DFT results

MnP, (100) film, about 8 Å thick, with Te for the outermost P by GGA-PBE -> electronic density of states near the Fermi level (within about 0.2 eV) 0.735 states/eV per atom, spin polarization near E$_{F}$ -42.92 %, maximum atom-resolved spin moment 2.462 μ_B
TiIn (P4/mmm, tetragonal), (110) face, 8.4 Å film by GGA-PBEsol -> electronic density of states near the Fermi level (within about 0.2 eV) 1.233 states/eV per atom
TiMo2Si6 (C222) by r²SCAN -> electronic density of states near the Fermi level (within about 0.2 eV) 0.338 states/eV per atom
MoCrAl (I4mm, tetragonal), (110) face, 10.8 Å film by GGA-PBEsol (remark: doubtful) -> electronic density of states near the Fermi level (within about 0.2 eV) 0.863 states/eV per atom
LaFeSi, (100) film, about 8 Å thick (on the ordered crystal's own axes) by r2SCAN+rVV10 -> electronic density of states near the Fermi level (within about 0.2 eV) 1.065 states/eV per atom
bct In, (001) face, 6.8 Å film by DFT-LDA -> electronic density of states near the Fermi level (within about 0.2 eV) 0.545 states/eV per atom
WGeSi (Cmmm, orthorhombic), (100) face, 9.3 Å film by GGA-PBE -> electronic density of states near the Fermi level (within about 0.2 eV) 0.554 states/eV per atom
MnP-type NiSi (Pnma) by AM05 -> electronic density of states near the Fermi level (within about 0.2 eV) 0.287 states/eV per atom
L12 AlCu$_{3}$, (111) face, 8.5 Å film by GGA-PBE (remark: doubtful) -> electronic density of states near the Fermi level (within about 0.2 eV) 0.385 states/eV per atom
TiCo2Hg (Fm-3m), (110) surface, 4.3 Å film by RPBE -> electronic density of states near the Fermi level (within about 0.2 eV) 1.111 states/eV per atom
TiC (P6$_{3}$/mmc, hexagonal), (10$\bar{1}$0) face, 9.3 Å film by GGA-PBEsol -> electronic density of states near the Fermi level (within about 0.2 eV) 0.151 states/eV per atom
PtPdGeSi (Pmn2$_{1}$, orthorhombic) by GGA-PBE -> electronic density of states near the Fermi level (within about 0.2 eV) 0.254 states/eV per atom